1T-Nb$_{2}$CS$_{2}$, sheet, number of layers: 3 | rSCAN | density of states within about 0.2 eV of the Fermi level 0.271 states/eV per atom
PtMnSb(110) slab (#216), 8.8-Å-thick slab | r²SCAN | density of states within about 0.2 eV of the Fermi level 0.417 states/eV per atom | spin polarisation near the Fermi level 19.72 % | largest spin moment on one atom 4.213 μB
Ti3CN2 (Immm), (010) surface, 6.3 Å film | PBEsol | density of states within about 0.2 eV of the Fermi level 0.305 states/eV per atom
ThGeTe(100) slab (#139), 6.3-Å-thick slab | r2SCAN+SOC (remark: doubtful) | density of states within about 0.2 eV of the Fermi level 0.461 states/eV per atom
NiPtTi$_{2}$Si$_{2}$(010) slab (#11), 7.4-Å-thick slab | WC | density of states within about 0.2 eV of the Fermi level 0.841 states/eV per atom
tetragonal Fe$_{2}$As (#129) | LDA | density of states within about 0.2 eV of the Fermi level 0.970 states/eV per atom | spin polarisation near the Fermi level -72.80 % | largest spin moment on one atom 2.450 μB; vs experiment: ordered moment = 1.28 μB (Cu2Sb type, for Fe, M(I) site)
In$_{2}$NAs (#156) | PBEsol | density of states within about 0.2 eV of the Fermi level 0.190 states/eV per atom | mean Fermi velocity 3.879 10⁵ m/s
Mg3Au (P63/mmc) | LDA+SOC | density of states within about 0.2 eV of the Fermi level 0.303 states/eV per atom
C49 TiSi$_{2}$(001) slab (#63), 3.6-Å-thick slab | PBEsol | density of states within about 0.2 eV of the Fermi level 0.667 states/eV per atom
NiLiOS(11$\bar{2}$0) slab (#156), 7.5-Å-thick slab | PBE | density of states within about 0.2 eV of the Fermi level 0.564 states/eV per atom
VHfSe$_{4}$ (#12) | PBEsol | density of states within about 0.2 eV of the Fermi level 0.519 states/eV per atom | spin polarisation near the Fermi level 68.09 % | largest spin moment on one atom 1.125 μB
theta-Al2Cu (I4/mcm), (101) surface, 3.8 Å film | PBE | density of states within about 0.2 eV of the Fermi level 0.508 states/eV per atom
HfTe$_{2}$ (#164), sheet, number of layers: 2 | LDA | density of states within about 0.2 eV of the Fermi level 0.288 states/eV per atom
ZnHg$_{2}$Be(001) slab (#4), 6.3-Å-thick slab | PBE+D3(BJ) | density of states within about 0.2 eV of the Fermi level 0.465 states/eV per atom
WC-type NbN(11$\bar{2}$0) slab, 7.3-Å-thick slab | PBE | density of states within about 0.2 eV of the Fermi level 0.540 states/eV per atom
B2 AlPd(110) slab, 10.8-Å-thick slab | optB88-vdW | density of states within about 0.2 eV of the Fermi level 0.329 states/eV per atom
TiSSe (#156), sheet, number of layers: 2 | LDA | density of states within about 0.2 eV of the Fermi level 0.258 states/eV per atom
MoWNb$_{2}$(010) slab (#65), 9.1-Å-thick slab | r²SCAN | density of states within about 0.2 eV of the Fermi level 0.827 states/eV per atom
FeB-type NiY(001) slab, 10.8-Å-thick slab | PBEsol (remark: doubtful: the k-mesh, or the interpolation on it, may be too coarse) | density of states within about 0.2 eV of the Fermi level 0.682 states/eV per atom
GaNbSi2 (P21), (001) surface, 5.0 Å film | PBE (remark: doubtful) | density of states within about 0.2 eV of the Fermi level 0.385 states/eV per atom
rutile WO$_{2}$(001) slab, 5.3-Å-thick slab | PBE | density of states within about 0.2 eV of the Fermi level 0.186 states/eV per atom
AlRh, (110) film, ca. 8 Å thick | PBE | density of states within about 0.2 eV of the Fermi level 0.423 states/eV per atom
Y$_{2}$ClF(11$\bar{2}$0) slab (#160), 3.7-Å-thick slab | LDA | density of states within about 0.2 eV of the Fermi level 1.095 states/eV per atom
PdTiSi$_{2}$(110) slab (#26), 8.8-Å-thick slab | PBEsol | density of states within about 0.2 eV of the Fermi level 0.559 states/eV per atom
CuSe(10$\bar{1}$0) slab (#194), 13.4-Å-thick slab | LDA | density of states within about 0.2 eV of the Fermi level 0.687 states/eV per atom
Pb, (0001) film, about 15 Å thick, with Cd for the outermost Pb | PW91 | density of states within about 0.2 eV of the Fermi level 0.666 states/eV per atom
GeSiCSn(11$\bar{2}$0) slab (#160), 5.6-Å-thick slab | PBEsol | density of states within about 0.2 eV of the Fermi level 0.426 states/eV per atom
AlInNSb (#160) | PW91 | density of states within about 0.2 eV of the Fermi level 0.245 states/eV per atom
Mn(110) slab (#225), 12.4-Å-thick slab | WC (remark: doubtful) | density of states within about 0.2 eV of the Fermi level 1.475 states/eV per atom
body-centered cubic Mo(110) slab, 8.9-Å-thick slab | PBE | density of states within about 0.2 eV of the Fermi level 0.980 states/eV per atom
TaBiSe$_{4}$ (#8) | LDA | density of states within about 0.2 eV of the Fermi level 0.356 states/eV per atom
MnP-type NiGe(100) slab, 7.9-Å-thick slab | r²SCAN | density of states within about 0.2 eV of the Fermi level 0.531 states/eV per atom